clean Ir(111), O atom (in C10H9Co2O4; bonded to C; O-C 1.17 Å; one of 2 alike) of reacted dicobalt hexacarbonyl tert-butylacetylene (split into C10H9Co2O4 (on Ir), 2 × CO (on Ir) and H (on Ir)), adsorbate coverage of 0.63 per nm²
functional: r2SCAN+rVV10
remark: other products may be lower
height relative to the topmost heavy atom of the surface before adsorption: 2.9 Å

pristine (-111) facet of m-HfO2, O atom (bonded to C, and to Hf of the surface; O-C 1.17 Å, O-surface Hf 2.41 Å; one of 2 alike) of intact adsorbed W(CO)6, adsorbate coverage of 0.76 per nm²
functional: r2SCAN+rVV10
height relative to the topmost heavy atom of the surface before adsorption: 1.3 Å

clean Al(111), F atom (in F5W; bonded to W; F-W 1.88 Å) of the adsorbed product of the step WF6 → WF5* + F*, adsorbate coverage of 0.91 per nm²
functional: r2SCAN+rVV10
remark: the product may have lower forms
height relative to the topmost heavy atom of the surface before adsorption: 2.6 Å

distorted form of the adsorbate-free c-TaN(100) surface, F atom (bonded to C; F-C 1.35 Å; one of 2 alike) of intact adsorbed hexafluorobutadiene, adsorbate coverage of 0.65 per nm²
functional: r2SCAN+rVV10
remark: the thin slab distorts; the surface is metastable, as it has a lower form; at best metastable, as a reacted form is lower
height relative to the topmost heavy atom of the surface before adsorption: 2.4 Å

hydroxylated monoclinic ZrO2(-111) surface (4.5 bridging OH/nm²), C atom (bonded to N and 2 C; C-N 1.35 Å, C-C 1.40 to 1.41 Å) of intact adsorbed benzotriazole, adsorbate coverage of 0.75 per nm²
functional: r2SCAN+rVV10
remark: at best metastable, as a reacted form is lower; a bond of the surface opens
height relative to the topmost heavy atom of the surface before adsorption: 3.1 Å

clean Pt(111), F atom (in F5W; bonded to W; F-W 1.87 Å) of the adsorbed product of the step WF6 → WF5* + F*, adsorbate coverage of 0.94 per nm²
functional: r2SCAN+rVV10
remark: the program warned about the relaxation's electronic state; the product may have lower forms
height relative to the topmost heavy atom of the surface before adsorption: 4.6 Å

AlN (0001) face with adsorbed fluorine (F/top-layer Al atomic ratio = 0.75), Cl atom (bonded to Si, and to Al of the surface; Cl-Si 2.34 Å, Cl-surface Al 2.33 Å; one of 2 alike) of intact adsorbed SiCl4, adsorbate coverage of 1.00 per nm²
functional: r2SCAN+rVV10
remark: the slab has an unscreened polarization field; at best metastable, as a reacted form is lower; a bond of the surface opens
height relative to the topmost heavy atom of the surface before adsorption: 0.5 Å

(0001) surface of β-Si3N4 with NH2 and NH coverages of 6.0 and 6.0 nm⁻², Cl atom (in Cl5H5HfN3Si2; bonded to Si; Cl-Si 2.04 Å; one of 4 alike) of the adsorbed product of the step Hf-N-H* + Si2Cl6 → Hf-N-Si(SiCl3)Cl2* + HCl (earlier: HfCl4 binds at N-H and loses Cl as HCl, then NH3 replaces the grafted group's Cl with NH2, releasing HCl (three times); SiCl3 = trichlorosilyl), adsorbate coverage of 0.67 per nm²
functional: r2SCAN+rVV10
remark: the product may have lower forms
height relative to the topmost heavy atom of the surface before adsorption: 5.2 Å